rev-vdW-DF2 predicts that MoCp2Cl2 adsorbed on Mo(110) precovered with 3.4 C2H5 per nm² (1.75 nm² cell) (remark: an adsorbed state may be short-lived; it may split as it lands) has a longest intra-adsorbate Mo-Cl bond length of 2.52 Å.